DFT-PBEsol gives Cu3AgSi2S2Se4 (P1) a mixing energy relative to Cu₂SiSSe₂ and Ag₂SiSSe₂ in the Cmc21 structure of 6.629 meV per atom and a hole conductivity effective mass (directional harmonic mean) of 0.685 m_e.